Simulation summary

Compound, Space group, Theory, Remark, Formation energy [eV/atom]
Al3 Ga1 Pd2 Sc3, No. 174, r2SCAN+SOC, -, -0.85
MgGa6Al, P4/mmm, r²SCAN, -, 0.05
Ag5 F2 O4 P1, No. 38, GGA-PBEsol, -, -0.99
ordered YSn0.75Si1.25, No. 5, optPBE-vdW, -, -0.38
O4 Sn2 Ti1, No. 135, GGA-PBEsol, -, -2.10
Au3 Sn1, No. 225, GGA-PBEsol, -, -0.04
Be4 Cd2 Se3 Te3, No. 156, LDA, doubtful: it includes the strain energy of another functional's geometry, -0.42
Ag2 Au9 Ni1, No. 12, HSE, doubtful: it includes the strain energy of another functional's geometry, 0.03
Bi1 In1 Sc1, No. 129, WC, doubtful: it includes the strain energy of another functional's geometry, -0.37
Cd1 Mg2 Se4 Sn1, No. 25, MACE-MPA-0 (machine-learned potential), -, -0.82
Ag2Zn2AlGaSe6, P1, r²SCAN, -, -0.69
Mo1 Pd3 Rh5, No. 44, HSE, -, -0.10